Calculated properties

Calculations on WSe2 in Pa-3 (at a pressure of 8 GPa) with PET-OMAD-S (machine-learned potential) (remark: doubtful: it includes the strain energy of another functional's geometry) yield an enthalpy difference with respect to the P-6m2 structure of 534.2 meV/atom.